According to PBEsol, Reuss's bound at 300 K, TbRhSi<sub>3</sub> in I4mm, No. 107 has a Reuss bulk modulus at 300 K by PBEsol of 128 GPa.

At the PBEsol, Reuss's bound at 300 K level, ThU<sub>3</sub>B<sub>8</sub> in P6/mmm, No. 191 shows a Reuss bulk modulus at 300 K by PBEsol of 193.1 GPa.

According to PBEsol, Reuss's bound at 300 K, TbNiIn2 in Cmcm has a Reuss bulk modulus at 300 K by PBEsol of 86.6 GPa.

At the PBEsol, Reuss's bound at 300 K level, Li3Tl7 in P63mc shows a Reuss bulk modulus at 300 K by PBEsol of 26.8 GPa.

At the PBEsol, Reuss's bound at 300 K level, Ca<sub>2</sub>RuH<sub>6</sub> in Fm-3m, No. 225 shows a Reuss bulk modulus at 300 K by PBEsol of 54 GPa.

According to PBEsol, Reuss's bound at 300 K, ThMn<sub>2</sub>B<sub>6</sub> in Immm, No. 71 has a Reuss bulk modulus at 300 K by PBEsol of 244.3 GPa.

At the PBEsol, Reuss's bound at 300 K level, LiZn<sub>2</sub> in Cmmm, No. 65 shows a Reuss bulk modulus at 300 K by PBEsol of 51 GPa.

At the PBEsol, Reuss's bound at 300 K level, NiSi<sub>2</sub>P<sub>3</sub> in Cm, No. 8 shows a Reuss bulk modulus at 300 K by PBEsol of 111.1 GPa.

According to PBEsol, Reuss's bound at 300 K, PaTaMo2 in Fm-3m has a Reuss bulk modulus at 300 K by PBEsol of 191 GPa.

According to PBEsol, Reuss's bound at 300 K, TbTl in Cmcm, No. 63 has a Reuss bulk modulus at 300 K by PBEsol of 60.9 GPa.

According to PBEsol, Reuss's bound at 300 K, fergusonite TbNbO<sub>4</sub> has a Reuss bulk modulus at 300 K by PBEsol of 145.4 GPa.

At the PBEsol, Reuss's bound at 300 K level, La<sub>3</sub>HfSb<sub>5</sub> in P6<sub>3</sub>/mcm, No. 193 shows a Reuss bulk modulus at 300 K by PBEsol of 65.5 GPa.

At the PBEsol, Reuss's bound at 300 K level, ScHfNi<sub>2</sub>H<sub>6</sub> in Amm2, No. 38 shows a Reuss bulk modulus at 300 K by PBEsol of 133 GPa.

According to PBEsol, Reuss's bound at 300 K, epsilon-Ag<sub>3</sub>Sn in Pmmn, No. 59 has a Reuss bulk modulus at 300 K by PBEsol of 91 GPa.